According to HSE06 ΔSCF on r2SCAN geometries, an In atom (with a share of the trapped electrons; neighbours O at 2.16, 2.22, 2.23 and 2.26 Å; nearest metal Zn at 2.95 Å; 2.74 Å from the defect) at interstitial H (charge -1; as a hydroxyl; nearest metals In at 2.6 Å, In at 2.7 Å, In at 2.9 Å, Ga at 3.1 Å and In at 3.3 Å) in reduced-density amorphous InGaZnO4 (ρ = 5.53 g cm⁻³) (remark: not checked against measurements; a learned potential made the glass; metals trap two of the electrons, and in HSE06 such forms are almost never as stable as charge +1; without the cell's charged background, about 0.2 eV higher per unit of positive charge) has a core-level In 3d binding-energy shift (relative to its element's mean in the defect-free film) of -0.39 eV.